According to HSE, a (100)-oriented surface of WTiO3 (C2/m, no. 12) (film thickness 5.2 Å) has a computed band gap Eg of 0.00 eV.
According to MS-PBEl, the (100) surface of Cu3Al5 (C2/m) (9.2 Å film) has a computed band gap Eg of 0.00 eV.
According to HSE, a (010)-oriented surface of Sn5SrTe6 (C2/m, no. 12) (film thickness 20.2 Å) has a computed band gap Eg of 0.67 eV.
At the HSE level, the (001) surface of IrCo4 (I4/mmm) (8.5 Å film) shows a computed band gap Eg of 0.00 eV.
According to HSE, Ca4GeTeSe4 (I4/m, no. 87) has a computed band gap Eg of 1.82 eV.
At the HSE level, the (110) surface of pyrite-type GeN2 (Pa-3) (8.3 Å film) shows a computed band gap Eg of 0.00 eV.
At the HSE level, a (100)-oriented surface of NaO2Cl (C2/c, no. 15) (film thickness 11.6 Å) shows a computed band gap Eg of 4.62 eV.
According to PBE0@PBE, the (11-20) surface of CdZn2Se3 (P3m1) (4.1 Å film) has a computed band gap Eg of 3.86 eV.
At the WC level, PbSrCu2Lu2Se6 (Amm2, no. 38) shows a computed band gap Eg of 1.35 eV.
According to HSE, alpha-WC has a computed band gap Eg of 0.00 eV. When it is measured, the band gap is 0 eV (a metal, no gap).
At the HLE17 level, the (010) surface of NaC (Immm) (10.8 Å film) shows a computed band gap Eg of 4.43 eV.
At the GGA-PBEsol level, a (010)-oriented surface of TaLi2O3 (C2/m, no. 12) (film thickness 13.2 Å) shows a computed band gap Eg of 0.41 eV.
At the r²SCAN level, a (10-10)-oriented surface of Al3CoSc2 (P63/mmc, no. 194) (film thickness 4.5 Å) shows a computed band gap Eg of 0.00 eV.
At the MVS level, MgCs2Cl4 (I4/mmm, no. 139) shows a computed band gap Eg of 6.18 eV.
At the AM05 level, a (100)-oriented surface of scheelite-type TcCsO4 (I41/a, no. 88) (film thickness 9.0 Å) shows a computed band gap Eg of 3.20 eV.
According to PBEsol+DMFT, a (100)-oriented surface of SnNiRhLaSb (P4/nmm, no. 129) (film thickness 4.4 Å) has a computed band gap Eg of 0.00 eV.